Computed values

Within HSE06 on r2SCAN geometries, an In atom (bonded to 5 O; 2.79 Å from the defect) at interstitial H (charge +1; as a hydroxyl; nearest metals Ga at 2.3 Å, In at 2.7 Å, In at 2.8 Å, Ga at 2.8 Å and In at 3.0 Å) in a-InGaZnO₄ (remark: such values missed their lab check, which had only other elements; a learned potential made the glass) is found to have a quadrupole coupling C_Q of ¹¹⁵In of -144 MHz.
Within LAK on r2SCAN geometries, an In atom (bonded to 6 O at 2.11 to 2.62 Å) in amorphous mixed oxide of indium, gallium and zinc in the atomic proportions 10:1:1 (defect-free, quenched sample 3) (remark: such values missed their lab check, which had only other elements; a learned potential made the glass; the sign means little, as η is near 1) is found to have a quadrupole coupling C_Q of ¹¹⁵In of -118 MHz.